[r²SCAN+rVV10 shifted to the HSE06 gap] C14H8AuFeN7 (space group C2/m, monoclinic): n_∞ = 2.00, high-frequency dielectric constant = 4.02, refractive index n (λ = 589 nm) = 2.14, zero-frequency electronic birefringence Δn(0) = 0.244, refractive-index anisotropy at 589 nm = 0.302, Abbe number = 7.7
[r²SCAN shifted to the HSE06 gap] BaSrCu2S2F2 (space group P4mm): n_∞ = 2.22, high-frequency dielectric constant = 4.91, refractive index n (λ = 589 nm) = 2.33, zero-frequency electronic birefringence Δn(0) = 0.123, refractive-index anisotropy at 589 nm = 0.169, Abbe number = 13
[r²SCAN+U shifted to the HSE06 gap] MnIn2SnO6 (space group R-3): n_∞ = 1.99, high-frequency dielectric constant = 3.94, refractive index n (λ = 589 nm) = 2.06, zero-frequency electronic birefringence Δn(0) = 0.095, refractive-index anisotropy at 589 nm = 0.100, absorption threshold for vertical transitions at α = 1 μm⁻¹ = 2.71 eV
[r²SCAN shifted to the HSE06 gap + spin-orbit coupling] Na4CaU3N8 (sodium calcium uranium nitride) (space group R-3m, rhombohedral): n_∞ = 2.53, high-frequency dielectric constant = 6.40, refractive index n (λ = 589 nm) = 2.79, zero-frequency electronic birefringence Δn(0) = 0.506, refractive-index anisotropy at 589 nm = 0.683, absorption threshold for vertical transitions at α = 1 μm⁻¹ = 2.31 eV
[r²SCAN shifted to the HSE06 gap] LaTaO3(TeO3) (space group P-1, triclinic): n_∞ = 2.06, high-frequency dielectric constant = 4.24, refractive index n (λ = 589 nm) = 2.11, zero-frequency electronic birefringence Δn(0) = 0.059, refractive-index anisotropy at 589 nm = 0.066, Abbe number = 33
[r²SCAN+U shifted to the HSE06 gap] Fe11Ti5O24 (iron titanium oxide) (space group P1, triclinic): n_∞ = 2.44, high-frequency dielectric constant = 5.94, refractive index n (λ = 589 nm) = 2.22, zero-frequency electronic birefringence Δn(0) = 0.201, refractive-index anisotropy at 589 nm = 0.564, absorption threshold for vertical transitions at α = 1 μm⁻¹ = 1.57 eV
[r²SCAN shifted to the HSE06 gap + spin-orbit coupling] SrPbZn2F8 (strontium lead zinc fluoride) (space group I-4, tetragonal): n_∞ = 1.59, high-frequency dielectric constant = 2.51, refractive index n (λ = 589 nm) = 1.60, zero-frequency electronic birefringence Δn(0) = 0.002, refractive-index anisotropy at 589 nm = 0.003, Abbe number = 49
[r²SCAN+rVV10 shifted to the HSE06 gap] NbH10C4OS2Cl3 (space group P1, triclinic): n_∞ = 1.83, high-frequency dielectric constant = 3.36, refractive index n (λ = 589 nm) = 1.88, zero-frequency electronic birefringence Δn(0) = 0.070, refractive-index anisotropy at 589 nm = 0.086, Abbe number = 23
[r²SCAN+rVV10 shifted to the HSE06 gap] CsLiSnSe2 (cesium lithium tin selenide) (space group C2/m, monoclinic): n_∞ = 2.27, high-frequency dielectric constant = 5.15, refractive index n (λ = 589 nm) = 2.49, zero-frequency electronic birefringence Δn(0) = 0.116, refractive-index anisotropy at 589 nm = 0.181, absorption threshold for vertical transitions at α = 1 μm⁻¹ = 1.97 eV
[r²SCAN+U shifted to the HSE06 gap] Fe2GaO2(BO3) (space group Pbam, orthorhombic): n_∞ = 1.92, high-frequency dielectric constant = 3.69, refractive index n (λ = 589 nm) = 1.96, zero-frequency electronic birefringence Δn(0) = 0.051, refractive-index anisotropy at 589 nm = 0.056, absorption threshold for vertical transitions at α = 1 μm⁻¹ = 3.80 eV
[r²SCAN+rVV10 shifted to the HSE06 gap] ordered CsGa0.5Al0.5Se2 (space group C2, monoclinic): n_∞ = 2.07, high-frequency dielectric constant = 4.29, refractive index n (λ = 589 nm) = 2.15, zero-frequency electronic birefringence Δn(0) = 0.104, refractive-index anisotropy at 589 nm = 0.114, Abbe number = 19
[r²SCAN shifted to the HSE06 gap] Cu2MgSiTeSe3 (space group Cm): n_∞ = 2.68, high-frequency dielectric constant = 7.17, refractive index n (λ = 589 nm) = 3.02, zero-frequency electronic birefringence Δn(0) = 0.123, refractive-index anisotropy at 589 nm = 0.283, absorption threshold for vertical transitions at α = 1 μm⁻¹ = 1.93 eV
[r²SCAN+rVV10 shifted to the HSE06 gap] MnTi2S6 (manganese titanium sulfide) (space group C2/m, monoclinic): n_∞ = 3.77, high-frequency dielectric constant = 14.2, refractive index n (λ = 589 nm) = 3.93, zero-frequency electronic birefringence Δn(0) = 1.213, refractive-index anisotropy at 589 nm = 0.688, absorption threshold for vertical transitions at α = 1 μm⁻¹ = 0.96 eV
[r²SCAN shifted to the HSE06 gap] PdAlF6 (palladium aluminum fluoride) (space group P-1, triclinic): n_∞ = 1.67, high-frequency dielectric constant = 2.80, refractive index n (λ = 589 nm) = 1.72, zero-frequency electronic birefringence Δn(0) = 0.131, refractive-index anisotropy at 589 nm = 0.145, Abbe number = 19
[r²SCAN shifted to the HSE06 gap] Mg4Sb2O (space group I4/mmm, tetragonal): n_∞ = 3.19, high-frequency dielectric constant = 10.2, refractive index n (λ = 589 nm) = 3.93, zero-frequency electronic birefringence Δn(0) = 0.076, refractive-index anisotropy at 589 nm = 0.367, absorption threshold for vertical transitions at α = 1 μm⁻¹ = 2.03 eV
[r²SCAN shifted to the HSE06 gap] SrMgGe2O6 (space group C2/c, monoclinic): n_∞ = 1.75, high-frequency dielectric constant = 3.05, refractive index n (λ = 589 nm) = 1.77, zero-frequency electronic birefringence Δn(0) = 0.036, refractive-index anisotropy at 589 nm = 0.037, Abbe number = 51
[r²SCAN+U shifted to the HSE06 gap] Li2AcUF8 (lithium actinium uranium fluoride) (space group I-4, tetragonal): n_∞ = 1.56, high-frequency dielectric constant = 2.42, refractive index n (λ = 589 nm) = 1.57, zero-frequency electronic birefringence Δn(0) = 0.030, refractive-index anisotropy at 589 nm = 0.038, Abbe number = 39
[r²SCAN+U+rVV10 shifted to the HSE06 gap] Tl2FeCl4 (thallium iron chloride) (space group P2_1, monoclinic): n_∞ = 1.96, high-frequency dielectric constant = 3.83, refractive index n (λ = 589 nm) = 2.01, zero-frequency electronic birefringence Δn(0) = 0.067, refractive-index anisotropy at 589 nm = 0.075, Abbe number = 23
[r²SCAN+U+rVV10 shifted to the HSE06 gap] Cs3W2NCl10 (space group I4/mmm): n_∞ = 1.97, high-frequency dielectric constant = 3.90, refractive index n (λ = 589 nm) = 2.14, zero-frequency electronic birefringence Δn(0) = 0.139, refractive-index anisotropy at 589 nm = 0.274, absorption threshold for vertical transitions at α = 1 μm⁻¹ = 2.47 eV
[r²SCAN+rVV10 shifted to the HSE06 gap] Ra2Cu2NpSe5 (space group C2/m): n_∞ = 2.72, high-frequency dielectric constant = 7.41, refractive index n (λ = 589 nm) = 2.66, zero-frequency electronic birefringence Δn(0) = 0.327, refractive-index anisotropy at 589 nm = 0.664, absorption threshold for vertical transitions at α = 1 μm⁻¹ = 1.54 eV
[r²SCAN+rVV10 shifted to the HSE06 gap] RbNdGeS4 (space group P2_1/m, monoclinic): n_∞ = 2.20, high-frequency dielectric constant = 4.85, refractive index n (λ = 589 nm) = 2.29, zero-frequency electronic birefringence Δn(0) = 0.089, refractive-index anisotropy at 589 nm = 0.110, Abbe number = 18
[r²SCAN+rVV10 shifted to the HSE06 gap] HPO3 (space group P21/c): n_∞ = 1.55, high-frequency dielectric constant = 2.40, refractive index n (λ = 589 nm) = 1.56, zero-frequency electronic birefringence Δn(0) = 0.039, refractive-index anisotropy at 589 nm = 0.040, Abbe number = 87
[r²SCAN+rVV10 shifted to the HSE06 gap] C10H8CaO11Zn (space group P2/c): n_∞ = 1.75, high-frequency dielectric constant = 3.06, refractive index n (λ = 589 nm) = 1.79, zero-frequency electronic birefringence Δn(0) = 0.224, refractive-index anisotropy at 589 nm = 0.258, Abbe number = 24
[r²SCAN+rVV10 shifted to the HSE06 gap] Tl3PmDy2S6 (thallium promethium dysprosium sulfide) (space group C2/m, monoclinic): n_∞ = 2.59, high-frequency dielectric constant = 6.73, refractive index n (λ = 589 nm) = 2.78, zero-frequency electronic birefringence Δn(0) = 0.064, refractive-index anisotropy at 589 nm = 0.081, absorption threshold for vertical transitions at α = 1 μm⁻¹ = 3.10 eV
[r²SCAN+rVV10 shifted to the HSE06 gap] Na2GeAs2 (space group Ibam): n_∞ = 2.85, high-frequency dielectric constant = 8.11, refractive index n (λ = 589 nm) = 3.47, zero-frequency electronic birefringence Δn(0) = 0.405, refractive-index anisotropy at 589 nm = 0.520, absorption threshold for vertical transitions at α = 1 μm⁻¹ = 1.71 eV
[r²SCAN shifted to the HSE06 gap] K2LaAcO4 (potassium lanthanum actinium oxide) (space group P2/m, monoclinic): n_∞ = 1.83, high-frequency dielectric constant = 3.35, refractive index n (λ = 589 nm) = 1.86, zero-frequency electronic birefringence Δn(0) = 0.083, refractive-index anisotropy at 589 nm = 0.091, Abbe number = 36
[r²SCAN+rVV10 shifted to the HSE06 gap] C12N2F10 (space group C2/c, monoclinic): n_∞ = 1.89, high-frequency dielectric constant = 3.56, refractive index n (λ = 589 nm) = 2.06, zero-frequency electronic birefringence Δn(0) = 0.891, refractive-index anisotropy at 589 nm = 1.240, absorption threshold for vertical transitions at α = 1 μm⁻¹ = 3.00 eV
[r²SCAN shifted to the HSE06 gap] Sr3CaTa2O9 (strontium calcium tantalum oxide) (space group P2_1/c, monoclinic): n_∞ = 1.96, high-frequency dielectric constant = 3.84, refractive index n (λ = 589 nm) = 2.00, zero-frequency electronic birefringence Δn(0) = 0.022, refractive-index anisotropy at 589 nm = 0.024, Abbe number = 38
[r²SCAN shifted to the HSE06 gap] NaAg2(HF2)F2 (space group Fmm2, orthorhombic): n_∞ = 1.57, high-frequency dielectric constant = 2.47, refractive index n (λ = 589 nm) = 1.60, zero-frequency electronic birefringence Δn(0) = 0.093, refractive-index anisotropy at 589 nm = 0.104, Abbe number = 30
[r²SCAN+U shifted to the HSE06 gap] Li2TlCrF6 (lithium thallium chromium fluoride) (space group C2/c, monoclinic): n_∞ = 1.62, high-frequency dielectric constant = 2.63, refractive index n (λ = 589 nm) = 1.64, zero-frequency electronic birefringence Δn(0) = 0.056, refractive-index anisotropy at 589 nm = 0.065, Abbe number = 41
[r²SCAN shifted to the HSE06 gap] Rb2Mg3PaF12 (rubidium magnesium protactinium fluoride) (space group R-3m, rhombohedral): n_∞ = 1.44, high-frequency dielectric constant = 2.07, refractive index n (λ = 589 nm) = 1.45, zero-frequency electronic birefringence Δn(0) = 0.010, refractive-index anisotropy at 589 nm = 0.010, Abbe number = 96
[r²SCAN+U+rVV10 shifted to the HSE06 gap] cubic cesium manganese chloride: n_∞ = 1.79, high-frequency dielectric constant = 3.22, refractive index n (λ = 589 nm) = 1.82, Abbe number = 39, absorption threshold for vertical transitions at α = 1 μm⁻¹ = 5.61 eV, calculated absorption onset energy minus bandgap = 0.29 eV; vs experiment: CsMnCl3 (I, R-3m): refractive index = 1.7279 (at 546.1 nm, along c)